Simulation summary

At the evGW@r2SCAN level, AlGaScN3 (Imm2) (under 2.5 GPa pressure) shows a theoretical minimum vertical band gap of 4.040 eV.

At the DSH level, AlInPAs (R3m) (-0.5% (0001) biaxial strain) shows a theoretical minimum vertical band gap of 2.156 eV.

According to HSE, NbNaS3 (Amm2) has a theoretical minimum vertical band gap of 1.453 eV.

Measurements on GaN (P63mc) find a band gap of 3.4 eV (wurtzite, at Γ). According to vdW-DF-C09, GaN has a theoretical minimum vertical band gap of 1.894 eV.

At the HSE12s level, Al3InPAs3 (Pmm2) (under 2 GPa pressure) shows a theoretical minimum vertical band gap of 1.950 eV.

According to mTASK, ZnHgTe2 (P3m1) has a theoretical minimum vertical band gap of 0.686 eV.

According to HSE, WMo3O12 (P1) (-1.5% (001) biaxial strain) has a theoretical minimum vertical band gap of 2.901 eV, a strain energy Es of 1.354 meV/atom and an average in-plane stress (tensile positive) of -1.037 GPa.

At the HSE06+D3(BJ) level, BiScO3 (R-3) shows a theoretical minimum vertical band gap of 3.496 eV.